Simulation summary

When C interstitial near the nitrided SiO2/4H-SiC interface on the polar (0001) and (000-1) faces (1.8 Å into the amorphous SiO2 from interface 1, the Si face, (0001), of 4H-SiC against nitrided SiO2, bonded to 1 C + 1 H at charge +2, bonded to 1 C + 2 Si at charge -2) is calculated with HSE (remark: one site in one model; a metastable level; the defect moves or rebonds away from this site; this method missed its lab check), the trap energy ET − EV for the +1/0 transition, with EV of 4H-SiC is 0.51 eV, the +1/0 ionization level below the CBM of 4H-SiC is 2.63 eV, the +1/0 CTL referenced to the VBM of amorphous SiO2 is 3.05 eV and the depth of the (+1/0) defect level below the conduction band edge of amorphous SiO2 is 4.42 eV.